Calculated properties

Task: estimate the DFT-PBEsol result for the band of the bend of OH bonded to Si (mixed with the bend of CH bonded to two C and Hf; Si-O stretch of OH bonded to Si; the lower in wavenumber of 2 such; one mode per cell) at the reacting site before the step O-Hf(C5H5)2Cl* + H2O → O-Hf(C5H5)2(OH)* + HCl (earlier: HfCp2Cl2 binds at O-H and loses Cl as HCl) on α-cristobalite SiO2(101) with 4.9 single silanols per nm² (1.6 nm² cell) (remark: not checked against measurements).
Answer: per-cell infrared absorption intensity for light polarized normal to the surface 28 km/mol

Task: estimate the DFT-HSE06 result for a N-on-O substitution paired with a N-on-O substitution in monoclinic HfO2 (space group P21/c) (on the O site with 3 Hf neighbours at a mean 2.08 Å and the O site with 3 Hf neighbours at a mean 2.08 Å, net spin 1 μB at charge +1 and 0 μB at charge 0) (remark: it has rearranged away from the named sites; one charge is never the lowest (negative U); the host also self-traps holes; such energies were too low in their lab check).
Answer: Eem^vert (h⁺ capture, initial q = 0) 1.41 eV and vertical absorption energy for exciting a valence band electron to the defect at charge +1 4.16 eV

Q: What does r2SCAN+rVV10 give for a C atom (in CH3; bonded to 3 H, and to Al of the surface) of reacted SiMe3(NHSiMe3) (split into C5H16NSi2 (on Al and N) and CH3 (on Al)) on bare, unpassivated (10-10) AlN (coverage 0.59 per nm²) (remark: other products may be lower)?
A: The shortest C-H bond distance is 1.09 angstrom, the distance from C to its farthest bonded H neighbor is 1.10 angstrom, the C–Al bond length to the surface is 1.99 angstrom and the height h above the top non-H atom of the adsorbate-free slab is 2.0 angstrom.

Task: estimate the DFT-r2SCAN result for a Zn-on-Ga substitution paired with a Cd-on-Ga substitution in cubic GaP (in its lowest form at each charge) (remark: not checked against measurements).
Answer: E(-/0) - E_VBM 0.05 eV, pressure coefficient of the energy separation from the VBM up to the (0/-1) level 1 meV/GPa and pressure dependence of the (0/-1) level depth below EC, d(EC − ET)/dP -20 meV/GPa

Task: estimate the ωB97X-D3(BJ) result for the transition state for the protolysis reaction Ga(CH3)3 + CH3CH(CH3)OH → Ga(CH3CH(CH3)O)(CH3)2 + CH4 in the gas phase (singlet path).
Answer: length of the Ga-C bond being cleaved 2.22 angstrom, MBO(Ga–C) for the breaking bond 0.56, length of the H-O bond being cleaved 1.22 angstrom, MBO(H–O) for the breaking bond 0.43, Ga-O distance (forming bond) 2.00 angstrom and Mayer bond order of the developing gallium–oxygen bond 0.51

Task: estimate the DFT-r2SCAN result for an O atom (bonded to 1 Ga and 2 Zn; 3.72 Å from the defect) at interstitial H (charge -1; as H on metal; nearest metals Ga at 1.6 Å, Ga at 2.0 Å, Ga at 2.9 Å, In at 3.0 Å and Zn at 3.3 Å) in amorphous In-Ga-Zn-O (In:Ga:Zn = 1:3:6) (remark: not checked against measurements; a learned potential made the glass; usually not the lowest form at this charge; without the cell's charged background, about 0.2 eV higher per unit of positive charge; with the core hole its sign may differ).
Answer: initial-state O 1s binding energy relative to the average for oxygen in the defect-free film -0.01 eV and initial-state O 1s core-level binding energy shift relative to the same atom in the defect-free structure 0.11 eV

Task: estimate the DFT-HSE06 result for a Ge vacancy near the interface of SiO2 on Si0.75Ge0.25(110) strained to Si (4.8 Å into the Si0.75Ge0.25 from interface 1, at a site bonded to 1 Ge + 3 Si) (remark: one site in one model).
Answer: total spin magnetization in charge state +1 1 Bohr magnetons, nearest Si–Si spacing across the vacancy for q = +1 2.72 angstrom and maximum on-site spin moment from Hirshfeld partitioning, on Ge, charge state +1 0.36 Bohr magnetons

Task: estimate the LDA on r2SCAN+rVV10 geometries result for bulk zinc blende (F-43m) GaN (remark: not checked against measurements).
Answer: total energy with respect to the bulk wurtzite structure (space group P63mc) 11.4 meV per cation

Task: estimate the ωB97M-V/SMD//B3LYP-D4 with 12 explicit outer waters and a learned potential's vibrations result for the aqueous conversion of [Fe(C2H4NO2)3] (octahedral, sextet, ligand bound by 3 amine N and 3 carboxyl O) to [Fe(C2H4NO2)3] (octahedral, doublet, ligand bound by 3 amine N and 3 carboxyl O) (ligand, in any protonation state: glycinate) (remark: not checked against measurements; unsure by about 10 kJ/mol).
Answer: change in standard Gibbs free energy at 25 °C 5.0 kJ/mol

Task: estimate the r2SCAN molecular dynamics result for the Si primary knock-on atom (PKA) in C1 Si1 (space group P63mc) (4H polytype, on one of the polytype's inequivalent sites, bonded to 4 C, 192-atom cell at 0 K, kicked about 3° off [0001], 3° from pointing at a bonded neighbour, on a line that passes 0.1 Å from the C atom 1.9 Å ahead, one trajectory after a recoil of 61.6 eV).
Answer: recoil atom kinetic energy after 3.29 fs 49.29 eV, recoil atom kinetic energy after 4.99 fs 27.45 eV, recoil atom kinetic energy after 7.29 fs 9.14 eV, recoil atom kinetic energy after 10.86 fs 4.63 eV, recoil atom kinetic energy after 16.66 fs 2.73 eV and recoil atom kinetic energy after 24.48 fs 1.41 eV

Task: estimate the ωB97M-V/SMD//B3LYP-D4 result for In–P bond oxidation in In(OH)2(H2O)-PH2 (InP cluster model) by aqueous H2O2 (no further explicit waters, etchant at 1 mol/L, multistep oxidation) (remark: this method missed its lab check; probably too high, as this functional overestimates saddles with a long O-O bond; includes the metal's uptake of water; the metal may hold too few waters).
Answer: TS3 Gibbs energy relative to the separated reactants at 25 °C (P-O formation, In-P rupture, O-O rupture, H transfer) 129.6 kJ/mol

Task: estimate the rev-vdW-DF2 result for BH* → B* + H* on Ir(100) (remark: this method missed its lab check; the saddle is mainly another motion than the bond's breaking).
Answer: activation barrier relative to the adsorbed reactant 0.22 eV

Task: estimate the DFT-PBEsol result for Ba-doped polar orthorhombic Hf0.5Zr0.5O2 (Pca2₁) with Ba on 3.12% of cation sites and charge-compensating vacancies on 1.56% of O sites ((111) film at -1% biaxial strain, one quasi-random Zr16Hf15BaO63 cell, uniform polarization reversal with the polar and spacer layers swapping roles) (remark: not checked against measurements).
Answer: polarization switching barrier 59.7 meV per formula unit, energy of the switched state referenced to the as-built state, dopants staying on the same sites 32.4 meV per formula unit and spontaneous polarization Ps (half the switched charge along c) 50.9 μC/cm²

Q: What does LAK on r2SCAN geometries give for a Ga atom (bonded to 4 O; 3.72 Å from the defect) at an O vacancy (charge +2; the missing O was bonded to 2 Ga and 1 Zn; nearest metals Ga at 1.9 Å, Ga at 2.0 Å, Zn at 2.0 Å, Zn at 3.2 Å and Ga at 3.3 Å) in amorphous Ga-Zn-O with Ga:Zn = 2:1 (remark: such values missed their lab check; a learned potential made the glass; includes a lasting rearrangement of the glass; the sign means little, as η is near 1)?
A: The ⁷¹Ga quadrupolar coupling constant C_Q is 12.8 MHz.

Q: What does r2SCAN+rVV10 give for a surface Mo atom (bonded to 10 Mo, and to F of the adsorbate; level with the adsorbate-free surface's top heavy atom; one of 2 alike) beside intact adsorbed CF3 on clean Mo(110) surface (coverage 0.89 per nm²)?
A: The shortest Mo–Mo bond length is 2.67 angstrom, the maximum Mo–Mo bond length is 3.16 angstrom and the Mo–F bond length to the adsorbate is 2.36 angstrom.

Task: estimate the HSE06 ΔSCF result for an O atom (bonded to 1 Si at 1.61 Å and 1 Zr at 2.04 Å with an angle of 104°; 4.4 Å from the defect's centre; 0.3 Å into the amorphous SiO2 from the interface) at an O vacancy with 2 Al in place of Zr and Hf beside it (charge -2; 0.8 Å into the orthorhombic Hf0.5Zr0.5O2 from the interface) in a stack of amorphous SiO2 with an orthorhombic Hf0.5Zr0.5O2(100) overlayer (remark: atoms' shifts narrowly missed their lab check; one small model of the interface; the alloy is an ordered stand-in; includes a wider rearrangement of the stack; atoms move off their sites; includes this model's interface dipole).
Answer: O 1s core-level binding-energy shift relative to the mean line inside the defect-free orthorhombic Hf0.5Zr0.5O2 -0.65 eV